Calculated properties

According to PBE, In₂GaAlS₆ in P6̄m2 (at p = 0.5 GPa) has a volume per atom of 21 A^3/atom.
At the PET-OMat-S (machine-learned potential) level, InAlSb2 in R3m (at 8 GPa) shows a volume per atom of 29 A^3/atom.